Computed values

CoNi5 in P-62m by PBEsol => elastic tensor component C13 140.8 GPa, elastic tensor component C33 419.1 GPa, elastic tensor component C44 71.36 GPa, highest spin magnetic moment among all atomic sites 1.817 μ_B, ν_H 0.319, polycrystalline longitudinal elastic wave velocity v_l 6.196 km s⁻¹
Fe4Ir2GaSn in P-4m2 by PBEsol => elastic tensor component C13 202.7 GPa, elastic tensor component C33 213.3 GPa, elastic tensor component C44 113.3 GPa, highest spin magnetic moment among all atomic sites 2.872 μ_B, ν_H 0.381, polycrystalline longitudinal elastic wave velocity v_l 4.774 km s⁻¹
SnSe2 in R-3m by LDA => elastic tensor component C13 20.07 GPa, elastic tensor component C33 23.98 GPa, elastic tensor component C44 8.25 GPa, ν_H 0.285
ZnHfF6 in P-31c by LDA => elastic tensor component C13 53.23 GPa, elastic tensor component C33 124.0 GPa, elastic tensor component C44 45.74 GPa, ν_H 0.298, polycrystalline longitudinal elastic wave velocity v_l 4.053 km s⁻¹, v_t (polycrystal) 2.175 km s⁻¹
Zr2BiAs in R-3m by HSE06 => elastic tensor component C13 82.56 GPa, elastic tensor component C33 161.7 GPa, elastic tensor component C44 79.31 GPa, ν_H 0.285, polycrystalline longitudinal elastic wave velocity v_l 4.547 km s⁻¹, v_t (polycrystal) 2.494 km s⁻¹
BiSF in P63mc by r2SCAN+D3(BJ) => elastic tensor component C13 45.25 GPa, elastic tensor component C33 58.19 GPa, elastic tensor component C44 12.31 GPa, ν_H 0.355
Mg3MnN2O in P4/mmm by PBEsol => elastic tensor component C13 68.92 GPa, elastic tensor component C33 308.5 GPa, elastic tensor component C44 95.49 GPa, highest spin magnetic moment among all atomic sites 2.365 μ_B, ν_H 0.204, polycrystalline longitudinal elastic wave velocity v_l 8.194 km s⁻¹
CdZn3S3Te in R3m by N12 => elastic tensor component C13 38.12 GPa, elastic tensor component C33 111.7 GPa, elastic tensor component C44 23.51 GPa, ν_H 0.313, polycrystalline longitudinal elastic wave velocity v_l 4.551 km s⁻¹, v_t (polycrystal) 2.373 km s⁻¹
Mg2Fe3In in R-3m by LDA => elastic tensor component C13 66.55 GPa, elastic tensor component C33 174.8 GPa, elastic tensor component C44 59.15 GPa, highest spin magnetic moment among all atomic sites 2.040 μ_B, magnetocrystalline anisotropy energy (MAE, easy axis positive) -0.201 meV/atom, magneto-crystalline anisotropy energy (MAE) per volume (positive values favour an easy axis) -2.178 MJ/m³
Ba2HgSe2F2 in P-4m2 by PBEsol => elastic tensor component C13 39.34 GPa, elastic tensor component C33 57.15 GPa, elastic tensor component C44 30.96 GPa, ν_H 0.292, polycrystalline longitudinal elastic wave velocity v_l 3.525 km s⁻¹, v_t (polycrystal) 1.911 km s⁻¹
RbPbP in P63mc by PBEsol => elastic tensor component C13 14.27 GPa, elastic tensor component C33 34.96 GPa, elastic tensor component C44 13.80 GPa, ν_H 0.252, polycrystalline longitudinal elastic wave velocity v_l 2.822 km s⁻¹, v_t (polycrystal) 1.624 km s⁻¹
MgPtPd2 in P4/mmm by r2SCAN => elastic tensor component C13 145.6 GPa, elastic tensor component C33 206.9 GPa, elastic tensor component C44 81.25 GPa, ν_H 0.351, polycrystalline longitudinal elastic wave velocity v_l 4.451 km s⁻¹, v_t (polycrystal) 2.134 km s⁻¹
RbLiHgSe2 in I-4m2 by r2SCAN => elastic tensor component C13 13.42 GPa, elastic tensor component C33 38.39 GPa, elastic tensor component C44 8.52 GPa, ν_H 0.281, polycrystalline longitudinal elastic wave velocity v_l 2.738 km s⁻¹, v_t (polycrystal) 1.512 km s⁻¹
Mg4STe3 in P3m1 by GAM => elastic tensor component C13 21.60 GPa, elastic tensor component C33 61.35 GPa, elastic tensor component C44 12.71 GPa, ν_H 0.316, polycrystalline longitudinal elastic wave velocity v_l 4.002 km s⁻¹, v_t (polycrystal) 2.076 km s⁻¹
K2TiWN4 in I-4 by PBEsol => elastic tensor component C13 42.75 GPa, elastic tensor component C33 76.37 GPa, elastic tensor component C44 25.35 GPa, ν_H 0.296, polycrystalline longitudinal elastic wave velocity v_l 4.647 km s⁻¹, v_t (polycrystal) 2.503 km s⁻¹
Pd2Ag in I4/mmm by PBEsol => elastic tensor component C13 147.6 GPa, elastic tensor component C33 215.9 GPa, elastic tensor component C44 79.30 GPa, ν_H 0.352, polycrystalline longitudinal elastic wave velocity v_l 4.595 km s⁻¹, v_t (polycrystal) 2.194 km s⁻¹
CsNa2AsSe4 in I-42m by r2SCAN => elastic tensor component C13 11.60 GPa, elastic tensor component C33 24.15 GPa, elastic tensor component C44 6.15 GPa, ν_H 0.318, polycrystalline longitudinal elastic wave velocity v_l 2.900 km s⁻¹, v_t (polycrystal) 1.497 km s⁻¹
YInSe3 in R3m by r2SCAN+D3(BJ) => elastic tensor component C13 16.83 GPa, elastic tensor component C33 47.06 GPa, elastic tensor component C44 13.16 GPa, ν_H 0.275
TeAsCl in P3m1 by rev-vdW-DF2 => elastic tensor component C13 17.84 GPa, elastic tensor component C33 36.93 GPa, elastic tensor component C44 16.05 GPa, ν_H 0.248
BaPb2Te3 in P-3m1 by vdW-DF2 => elastic tensor component C13 25.86 GPa, elastic tensor component C33 49.06 GPa, elastic tensor component C44 28.11 GPa, ν_H 0.264, polycrystalline longitudinal elastic wave velocity v_l 3.050 km s⁻¹, v_t (polycrystal) 1.726 km s⁻¹
Ag2MnGeSe4 in I-42m by PBEsol => elastic tensor component C13 50.58 GPa, elastic tensor component C33 73.30 GPa, elastic tensor component C44 18.72 GPa, highest spin magnetic moment among all atomic sites 4.131 μ_B, ν_H 0.386, polycrystalline longitudinal elastic wave velocity v_l 3.674 km s⁻¹
MnCoP in P-62m by PBEsol => elastic tensor component C13 147.8 GPa, elastic tensor component C33 336.8 GPa, elastic tensor component C44 133.3 GPa, highest spin magnetic moment among all atomic sites 2.572 μ_B, ν_H 0.273, polycrystalline longitudinal elastic wave velocity v_l 7.130 km s⁻¹
YSb2O4Cl in P4/mmm by r2SCAN => elastic tensor component C13 34.01 GPa, elastic tensor component C33 98.49 GPa, elastic tensor component C44 26.27 GPa, ν_H 0.269, polycrystalline longitudinal elastic wave velocity v_l 5.045 km s⁻¹, v_t (polycrystal) 2.836 km s⁻¹
RbNa2P in R3m by PBEsol => elastic tensor component C13 2.64 GPa, elastic tensor component C33 24.58 GPa, elastic tensor component C44 4.03 GPa, ν_H 0.257, polycrystalline longitudinal elastic wave velocity v_l 3.633 km s⁻¹, v_t (polycrystal) 2.077 km s⁻¹